Calculated properties

ZnInGaO4 (space group R3m), Sc on Ga's site, ordered model, neutral, 1e20 defects/cm³ | PBEsol (partly with r2SCAN force constants) + T-matrix and Boltzmann transport (remark: the same calculation in r2SCAN missed its lab check; the real, disordered material conducts heat much less well) | lattice contribution to the thermal conductivity in the c direction at room temperature: 16.5 W/m-K
3C-carborundum (space group F-43m, No. 216), Cu incorporated on the C sublattice (Cu_{C}), defect conc. 1E20/cm³, zero charge, 3 unpaired e⁻ | HSE06 (partly with r2SCAN force constants) + T-matrix and Boltzmann transport (remark: the same calculation in r2SCAN missed its lab check; leaves out scattering by the defect's spin or reorientation; may not be converged in the phonon mesh; from a small supercell, whose images affect the defect strongly) | lattice thermal conductivity at room temperature with a boundary scattering length of 20 nm: 29.5 W/m-K | lattice thermal conductivity at room temperature with a boundary scattering length of 100 nm: 63.4 W/m-K | lattice thermal conductivity at room temperature with a boundary scattering length of 1000 nm: 103 W/m-K
α-aluminum(III) oxide (space group R-3c, No. 167), vanadium incorporated on the Al sublattice, direction-averaged, q = +2, n_def = 1e20 cm⁻³, carrier-phonon scattering not included | HSE06 (partly with r2SCAN force constants) + T-matrix and Boltzmann transport (remark: the same calculation in r2SCAN missed its lab check on dopants that give free carriers) | phonon thermal conductivity at room temperature with the defect's mass mismatch but unchanged force constants: 35.2 W/m-K
zinc-blende InAs (space group F-43m), Br on As's site, charge +2, no free-carrier scattering, 1e20 defects/cm³ | r2SCAN + T-matrix and Boltzmann transport (remark: this method missed its lab check on dopants that give free carriers; the defect's scattering is probably a little low; the host's gap nearly or wholly closes in this functional) | LTC at room temperature with the defect modelled solely by changes in interatomic force constants: 12.8 W/m-K
zinc blende ZnTe, Ga incorporated on the Zn sublattice (Ga_{Zn}), 1E20 defects/cc, defect charge +1, free-carrier scattering off | HSE06 (partly with r2SCAN force constants) + T-matrix and Boltzmann transport (remark: the same calculation in r2SCAN missed its lab check on dopants that give free carriers; the defect's scattering is probably a little low) | lattice thermal conductivity at room temperature with a boundary scattering length of 20 nm: 2.81 W/m-K | lattice thermal conductivity at room temperature with a boundary scattering length of 100 nm: 6.01 W/m-K | lattice thermal conductivity at room temperature with a boundary scattering length of 1000 nm: 11.8 W/m-K
cassiterite (tin(IV) oxide), Cl incorporated on the O sublattice (Cl_{O}), 1E20 defects/cc, defect charge +1, free-carrier scattering off | HSE06 (partly with r2SCAN force constants) + T-matrix and Boltzmann transport (remark: the same calculation in r2SCAN missed its lab check on dopants that give free carriers; the defect's scattering is probably a little low; rough, as an atom is too loosely held to be harmonic) | lattice thermal conductivity perpendicular to the c axis at room temperature: 33.1 W/m-K | lattice contribution to the thermal conductivity in the c direction at room temperature: 49.2 W/m-K
beta-Si3N4 (space group P63/m), P on Si's site, charge -3, P relaxed off the site, like an interstitial beside a vacancy, no free-carrier scattering, 1e20 defects/cm³ | PBEsol (partly with r2SCAN force constants) + T-matrix and Boltzmann transport (remark: the same calculation in r2SCAN missed its lab check on dopants that give free carriers; the defect's scattering is probably a little low; may not be converged in the phonon mesh; this method makes the pure crystal's conductivity far too high) | lattice thermal conductivity perpendicular to the c axis at room temperature: 55.8 W/m-K | lattice contribution to the thermal conductivity in the c direction at room temperature: 89.9 W/m-K
zinc blende gallium monoarsenide (space group F-43m, No. 216), P interstitial (P_{i}), -1 charge state, excluding phonon scattering by free carriers | r2SCAN + T-matrix and Boltzmann transport (remark: this method missed its lab check on dopants that give free carriers; the defect's scattering is probably a little low) | lattice thermal conductivity κL (300 K, 1e17 defects/cm³): 42.4 W/m-K | lattice thermal conductivity (LTC) with 1 × 10^18 defects/cm^3 at room temperature: 41.4 W/m-K | phonon contribution to the thermal conductivity at room temperature with 1 × 10¹⁹ defects per cm³: 34.6 W/m-K | lattice thermal conductivity (LTC) with 1 × 10^20 defects/cm^3 at room temperature: 18.6 W/m-K | kL (300 K, defect conc. 1e21 cm⁻³): 6.52 W/m-K